Calculated properties

ScAu2 intermetallic, (001) slab, about 13 Å thick; RPBE; density of states within about 0.2 eV of the Fermi energy: 0.650 states/eV per atom
tantalum iridium silicide (TaIrSi2) (Pmn21); PBEsol; density of states within about 0.2 eV of the Fermi energy: 0.405 states/eV per atom